Computed values

crystal	system	theory	remark	result
surface-methylated a-SiO2 mimicking SiOCH (per nm²: 2.8 Si-CH3, 1.4 OH) with O-MoO2Br* grafted by reaction of MoO2Br2 at O-H* (byproduct HBr)	reaction MoO2Br* + H2 → MoHO2* + HBr, 1.45 nm² periodic slab model	r2SCAN+rVV10	not checked against measurements; one patch of a glass that a learned potential made; the slab may have a lower form	E_TS − E_IS, with the adsorbed state as initial state (IS) 1.49 eV; E_TS − E(separated reactants) 1.44 eV; reaction energy from the separated reactants to the adsorbed products 1.23 eV; net reaction energy with reactants and products at infinite separation 1.56 eV; byproduct desorption energy, E_des 0.32 eV
Si(100)-(2×1) passivated with one F per dimer atom (two per dimer)	etch step (*Si)2(*SiF)Si• + CH3F(g) → (*Si)2(*SiF)SiF + CH3(g) (the dangling bond taking F from CH3F), in-plane supercell area: 1.18 nm2	HSE06-D3(BJ)//r2SCAN+rVV10	this method missed its lab check on barriers; a higher saddle may lie on the way; a lower path may exist; a structure isn't fully relaxed; its electronic state is in doubt; semilocal DFT tends to lower or remove radicals' barriers	forward activation barrier starting from the adsorbed reactant 0.83 eV; transition-state energy vs. reactants at infinite separation 0.45 eV; reverse activation barrier relative to the adsorbed products 1.31 eV; E_a,overall (largest rise from any state to a later one, incl. desorption) 0.83 eV
otherwise H-passivated Si(001)-2×1 surface	reaction SiCl4(g) → SiCl3* + Cl* (dissociative adsorption; SiCl3 goes to the Ge atom and Cl to the Si atom) at the two atoms of one dimer (bare Si and bare Ge), 2.36 nm² simulation cell	r2SCAN+rVV10	this method missed its lab check on barriers	surface reaction barrier from the adsorbed reactant, E_act 0.36 eV; saddle-point energy relative to the separated reactants -0.03 eV; reverse reaction barrier 2.33 eV; ΔE‡_overall, largest rise from any state to a subsequent one 0.36 eV